First-principles data

When FeCo2Al4 [I4/mmm, #139] is calculated with r²SCAN (remark: doubtful), the elastic stiffness constant C13 is 78.29 GPa, the elastic stiffness constant C33 is 230.9 GPa, the elastic stiffness constant C44 is 118.2 GPa, the maximum site-projected spin moment is 1.452 Bohr magnetons, the Poisson's ratio (Hill) is 0.192 and the longitudinal sound speed in the polycrystalline material is 7.273 km/s.

When GaB2NP2 [P3m1, #156] (constrained to the GaB2NAs2 lattice) is calculated with PBEsol, the elastic stiffness constant C13 is 14.52 GPa, the elastic stiffness constant C33 is 282.8 GPa, the elastic stiffness constant C44 is 96.37 GPa, the Poisson's ratio (Hill) is 0.099, the longitudinal sound speed in the polycrystalline material is 8.408 km/s and the transverse elastic wave velocity in the polycrystal is 5.611 km/s.

When YSbO4 [I41/amd, #141] is calculated with r²SCAN, the elastic stiffness constant C13 is 92.80 GPa, the elastic stiffness constant C33 is 287.6 GPa, the elastic stiffness constant C44 is 55.35 GPa, the Poisson's ratio (Hill) is 0.337, the longitudinal sound speed in the polycrystalline material is 6.213 km/s and the transverse elastic wave velocity in the polycrystal is 3.081 km/s.

We ran HSE06 on HfTiNbPb [P4mm] and found that its elastic stiffness constant C13 is 88.25 GPa, its elastic stiffness constant C33 is 184.4 GPa, its elastic stiffness constant C44 is 70.13 GPa, its Poisson's ratio (Hill) is 0.302, its longitudinal sound speed in the polycrystalline material is 4.292 km/s and its transverse elastic wave velocity in the polycrystal is 2.285 km/s.

When NbPt2Ni [I4/mmm, #139] is calculated with GAM, the elastic stiffness constant C13 is 162.3 GPa, the elastic stiffness constant C33 is 325.0 GPa, the elastic stiffness constant C44 is 152.7 GPa, the Poisson's ratio (Hill) is 0.274, the longitudinal sound speed in the polycrystalline material is 4.912 km/s and the transverse elastic wave velocity in the polycrystal is 2.740 km/s.

When Eu2In6Cd [P-3m1, #164] is calculated with PBEsol, the elastic stiffness constant C13 is 38.08 GPa, the elastic stiffness constant C33 is 68.00 GPa, the elastic stiffness constant C44 is 16.19 GPa, the maximum site-projected spin moment is 6.885 Bohr magnetons, the Poisson's ratio (Hill) is 0.348 and the longitudinal sound speed in the polycrystalline material is 2.984 km/s.

When LaZrNbO6 [P-31c] (on the lattice of LaTiNbO6) is calculated with r²SCAN, the elastic stiffness constant C13 is 134.9 GPa, the elastic stiffness constant C33 is 187.3 GPa, the elastic stiffness constant C44 is 65.66 GPa, the Poisson's ratio (Hill) is 0.368, the longitudinal sound speed in the polycrystalline material is 6.672 km/s and the transverse elastic wave velocity in the polycrystal is 3.049 km/s.

When Sc2Al2GaN5 [R-3m, #166] is calculated with r²SCAN, the elastic stiffness constant C13 is 91.28 GPa, the elastic stiffness constant C33 is 535.2 GPa, the elastic stiffness constant C44 is 128.4 GPa, the Poisson's ratio (Hill) is 0.241, the longitudinal sound speed in the polycrystalline material is 9.511 km/s and the transverse elastic wave velocity in the polycrystal is 5.555 km/s.

When Ta2MnPt9 [P4/mmm, #123] (constrained to the Zr2MnPt9 lattice) is calculated with r²SCAN, the elastic stiffness constant C13 is 167.6 GPa, the elastic stiffness constant C33 is 323.4 GPa, the elastic stiffness constant C44 is 118.0 GPa, the maximum site-projected spin moment is 4.434 Bohr magnetons, the Poisson's ratio (Hill) is 0.299 and the longitudinal sound speed in the polycrystalline material is 4.372 km/s.

When 1T-VSeS is calculated with r2SCAN+rVV10, the elastic stiffness constant C13 is 15.10 GPa, the elastic stiffness constant C33 is 44.10 GPa, the elastic stiffness constant C44 is 14.18 GPa and the Poisson's ratio (Hill) is 0.220.

When RuNiAl2 [P4/mmm, #123] is calculated with PBEsol, the elastic stiffness constant C13 is 125.8 GPa, the elastic stiffness constant C33 is 336.0 GPa, the elastic stiffness constant C44 is 116.1 GPa, the Poisson's ratio (Hill) is 0.262, the longitudinal sound speed in the polycrystalline material is 6.896 km/s and the transverse elastic wave velocity in the polycrystal is 3.919 km/s.

We ran PBEsol on VZn5Ag2 [I4/mmm, #139] and found that its elastic stiffness constant C13 is 92.89 GPa, its elastic stiffness constant C33 is 153.1 GPa, its elastic stiffness constant C44 is 67.01 GPa, its maximum site-projected spin moment is 0.655 Bohr magnetons, its Poisson's ratio (Hill) is 0.322 and its longitudinal sound speed in the polycrystalline material is 4.610 km/s.

We ran PBEsol on Cd5OS4 [I-4m2, #119] and found that its elastic stiffness constant C13 is 61.23 GPa, its elastic stiffness constant C33 is 71.23 GPa, its elastic stiffness constant C44 is 22.75 GPa, its Poisson's ratio (Hill) is 0.388, its longitudinal sound speed in the polycrystalline material is 4.171 km/s and its transverse elastic wave velocity in the polycrystal is 1.787 km/s.

When Ir2Si [I4/mmm] (on the lattice of Pt2Si) is calculated with PBEsol, the elastic stiffness constant C13 is 140.3 GPa, the elastic stiffness constant C33 is 300.8 GPa, the elastic stiffness constant C44 is 45.76 GPa and the Poisson's ratio (Hill) is 0.382.

We ran PBEsol on IrPd [I41/amd, #141] (constrained to the IrNi lattice) and found that its elastic stiffness constant C13 is 463.7 GPa, its elastic stiffness constant C33 is 823.1 GPa, its elastic stiffness constant C44 is 273.5 GPa, its Poisson's ratio (Hill) is 0.328, its longitudinal sound speed in the polycrystalline material is 6.677 km/s and its transverse elastic wave velocity in the polycrystal is 3.376 km/s.

We ran PBEsol on ytterbium orthoniobate [I41/amd, #141] and found that its elastic stiffness constant C13 is 91.73 GPa, its elastic stiffness constant C33 is 281.1 GPa, its elastic stiffness constant C44 is 20.64 GPa, its Poisson's ratio (Hill) is 0.378, its longitudinal sound speed in the polycrystalline material is 5.490 km/s and its transverse elastic wave velocity in the polycrystal is 2.435 km/s.